Q: What does mBJ give for half-Heusler BiCoHf in F4̄3m?
A: The electron effective mass m* is 1.39 mₑ.

Task: estimate the PBE result for monoclinic AlGa₇N₈ in Cm (-1.5% uniaxial strain along [010]).
Answer: V/N 11.5 Å³ per atom

Task: estimate the PBEsol result for rhombohedral CHfNZr in R3m.
Answer: E_form -1.53 eV atom⁻¹

Task: estimate the GLLB-SC result for tetragonal BaCl₂O₂Zr in P4mm (at 8 GPa) (remark: doubtful).
Answer: directionally averaged hole effective mass (harmonic mean) 1.956 mₑ

Q: What does PBE+D3(BJ) give for hexagonal GaInS₂ in P6̄m2?
A: The lowest ω_opt(Γ) (< 0 if imaginary) is 22.14 cm-1.

Q: What does PBE+D3(BJ) give for monoclinic C₃GeSi₃Sn in Pm (-2.4% biaxial strain in the (010) plane, other dimensions held)?
A: The calculated band gap is 0.00 eV.

Task: estimate the SevenNet-l3i5 (machine-learned potential) result for tetragonal Ba₂O₆PbZr in P4/mmm (+2.4% biaxial strain in the (001) plane, other dimensions held) (remark: without LO-TO splitting).
Answer: highest Γ-point phonon frequency 625 cm-1

Q: What does PET-OMat-S (machine-learned potential) give for Eu6CdIn in P-6m2?
A: The incompressibility is 19 GPa.

Q: What does GFN1-xTB (tight binding) give for Al4P3As in Cm?
A: The lowest ω_opt(Γ) (< 0 if imaginary) is 72.76 cm-1.

Task: estimate the PBEsol result for monoclinic BiGaS₃ in P2₁/m.
Answer: mass per unit volume 4.850 g/cc, average nearest-neighbour interatomic distance 2.404 Å, cell parameter a 5.519 Å, cell length b 3.871 Å, lattice constant c 12.14 Å and conventional unit cell angle β 98.12 deg

Q: What does r2SCAN give for monoclinic C₅Pb₆Si in Cm?
A: The N(E) within ~0.4 eV of E_F is 0.305 states/eV per atom.

Task: estimate the WC result for HfTi2Si2 in I4/mmm.
Answer: N(E) within ~0.2 eV of E_F 0.686 states/eV per atom